DFT results

1. SrSbO2Br (Cmcm): HSE calculated E<sub>g</sub> (direct) 4.06 eV, volumetric mass density 5.28 g/cc, signed distance to the hull of all other phases (positive above) -49 meV per atom